Calculated properties

Calculations on monoclinic CdCaNa2F6 (P2_1/c, No. 14) with r2SCAN meta-GGA yield a number of electrons in occupied 4d states per Cd atom of 9.9, an occupied Cd 4d band center relative to the valence band maximum of -4.50 eV, a number of electrons in occupied 2p states per F atom of 5.8 and an occupied F 2p band center relative to the valence band maximum of -1.34 eV.

With r2SCAN meta-GGA, we obtain for Ti2TaV2B6 (Cmmm) a density of states at the Fermi level of 0.23 per eV per atom.

Calculations on orthorhombic Al5PtNiLa (Imm2, No. 44) with r2SCAN meta-GGA yield an elastic constant C11 of 189 GPa, an elastic constant C12 of 77.4 GPa, an elastic constant C13 of 45.3 GPa, an elastic constant C22 of 192 GPa, an elastic constant C23 of 77.0 GPa and an elastic constant C33 of 169 GPa.

With r2SCAN+rVV10, we obtain for Tl3Pr2PmS6 (C2/m) a formation energy of -1.67 eV atom⁻¹.